Simulation summary

Calculations on the saddle-point configuration for an inward H hop at the Pt(111) surface (the most weakly bound atom of an adsorbed layer of 14.8 H atoms/nm² (7 per cell), with the others left on the surface, between its most stable site up to 2.15 Å deep and that 2.15 to 4.3 Å deep) with rev-vdW-DF2 yield a largest atomic displacement in the host lattice caused by all the cell's hydrogen atoms together of 0.17 Å and an E_strain of the host lattice (whole cell, due to all H atoms) of 0.45 eV.

Calculations on gaseous nBuNH2 (name: butylamine) with ωB97M-V//ωB97X-D3(BJ) yield an ionisation energy (vertical) of 9.29 eV and an adiabatic ionisation energy of 8.55 eV.

Calculations on a self-supporting film (orientation (100), thickness 1.1 nm) of cobalt monosilicide (No. 198) (20 atomic layers thick, Co/Si termination on both sides, each cut 0.87 Å above the adjacent Co/Si layer, ordered O adsorption on the top side at a coverage of 5.2 atoms/nm²) with RPBE on rescaled r2SCAN geometries (remark: this method missed its lab check on elements' work functions) yield an average work function of the top and bottom surfaces of 4.76 eV.

Calculations on the reaction Si3H8(g) + H* → Si2H5* + SiH4(g) (exchange with a surface group; the molecule's Si atom gives one of its own H atoms to the leaving group, and takes the surface's) at a surface Si atom on Si(110)-H surface (1.25 nm² supercell) with transition-state theory on RPBE//r2SCAN+rVV10 (remark: not checked against measurements) yield a log10 of the gas-surface reaction rate in s⁻¹ per free site at a reactant gas pressure of 1 Torr and 400 °C of -13.7, a log10 of the gas-surface reaction rate in s⁻¹ per free site at a reactant gas pressure of 1 Torr and 600 °C of -10.1, a log10 of the gas-surface reaction rate in s⁻¹ per free site at a reactant gas pressure of 1 Torr and 800 °C of -7.9 and a log10 of the gas-surface reaction rate in s⁻¹ per free site at a reactant gas pressure of 1 Torr and 1000 °C of -6.3.

Calculations on CH3 adsorbed on Ru(0001), with a full layer of H in fcc hollows (coverage 0.99 per nm², intact) with RPBE (remark: at best metastable, as a reacted form is lower in r2SCAN+rVV10) yield a d_min(C_ads-Ru_surf) of 2.24 Å.

With r2SCAN ΔSCF, we obtain for the Al–Ge complex (Al(Si)–Ge(Si)) in α-quartz silica (No. 154) (charge -1, atom: O with 1 Ge at 1.70 Å and 1 Al at 1.74 Å, 1.7 Å from the defect) (remark: such values missed their lab check) a ΔE_B(O 1s) relative to the perfect crystal of -2.32 eV, an initial-state contribution to the O 1s core-level shift relative to the perfect crystal of -1.77 eV and a final-state contribution to the O 1s core-level shift relative to the perfect crystal of -0.55 eV.

Calculations on SF4/α-Al2O3(0001) (clean surface) (coverage 0.73 per nm², reacted: split into SF3 (on O) and F (on Al), 1 S-F bond opened) with r2SCAN+rVV10 (remark: not checked against measurements; other products may be lower) yield a reactive chemisorption energy, gas-phase reference (negative = exothermic) of -2.05 eV.

Calculations on an unsupported (001) nanosheet comprising 6 cationic layers of orthorhombic Pca21-HfO2 (unpassivated film, in-plane lattice biaxially strained by +1.5%, c is the polar axis, surface names follow its pre-relaxation polarization) with PBEsol on r2SCAN+rVV10 geometries (remark: not checked against measurements) yield an energy of the bulk counterpart under the same strain above the strain-free bulk P21/c phase of 80.7 meV per cation.

With RPBE on rescaled r2SCAN geometries, we obtain for the Ru_Cu-H_i pair in copper (No. 225) (108-site supercell, pair separation 1.69 Å, 3 common host neighbors, H coordinated by 3 Cu) (remark: not checked against measurements) a pair binding energy (positive when binding is favorable) of 0.159 eV.

Calculations on dissociative electron ionisation of isolated SiCl2(NH2) (products: SiCl2, NH2⁺, 2 e⁻) with B2GP-PLYP-D3(BJ)//ωB97X-D3(BJ) (remark: not checked against measurements) yield a minimum energy thermochemically required for the reaction at 0 K of 13.85 eV.

With r²SCAN, we obtain for an O atom (bonded to 3 Ga; 1.99 Å from the defect) at interstitial H (charge +1; as a hydroxyl; nearest metals Ga at 2.4 Å, Ga at 2.6 Å, In at 2.7 Å, Ga at 2.9 Å and Ga at 3.6 Å) in amorphous In-Ga oxide (In:Ga = 1:5) (remark: not checked against measurements; a learned potential made the glass; without the cell's charged background, about 0.2 eV higher per unit of positive charge; with the core hole its sign may differ) an initial-state chemical shift of the O 1s binding energy from its mean in the defect-free film of -0.13 eV and an initial-state O 1s core-level shift (CLS) from the same atom's binding energy in the pristine structure of 0.10 eV.

With r2SCAN+rVV10, we obtain for the HfCl4/CoSi2(111) adsorption system, bare substrate with Si-Co-Si trilayer termination (coverage 0.91 per nm², reacted: split into HfCl3 (on Co and Si) and Cl (on Co and Si), 1 Hf-Cl bond opened) (remark: not checked against measurements; other products may be lower) a reactive chemisorption energy, gas-phase reference (negative = exothermic) of -1.61 eV.

Calculations on polar orthorhombic (Pca21) HfO2 with Ca on 9.38% of the cation sites and compensating vacancies on 4.69% of the O sites (stress-free, one quasi-random Hf29Ca3O61 cell) with HSE (remark: not checked against measurements; the polar phase is strongly distorted; a more distorted form of the stress-free polar phase is lower) yield an arithmetic mean of the Voigt and Reuss bulk moduli of 186 GPa and a shear modulus G (VRH) of 80 GPa.

Calculations on V on Ag's site in Ag (Fm-3m) with PBEsol + defect scattering theory yield a residual resistivity increase per at.% of defects, dilute limit of 8.41 μΩ cm per at.%.

With r²SCAN, we obtain for Zn at the Σ17 (530)[001] symmetric tilt grain boundary in bcc Mo (substituting on the most compressed Mo site, one solute atom per 0.87 nm²) (remark: this method missed its lab check) a segregation energy from substitutional solution in bulk molybdenum (negative when the solute is bound) of -0.27 eV.

Calculations on the C–Ge complex (C(Si)–Ge(Si)) in beta-silicon nitride (charge -2, C1 symmetry, local vibrational mode: the 2nd highest of 2 found about its light atoms, mostly of atoms other than the defect's C, in a phonon gap) with HSE06 at r2SCAN's lattice (remark: its lab check passed, but had no case like this; further local modes may be missing; may lie within the host's longitudinal optical band) yield an ω_harm of 766 1/cm.